Calculated properties

Crystal	Space group	Theory	Surface energy [J/m²]
Ti6Fe7Al16(110)	Fm-3m	DFT (r2SCAN)	1.85
scheelite-type lithium scandium tetrafluoride(001)	-	DFT (r2SCAN)	0.54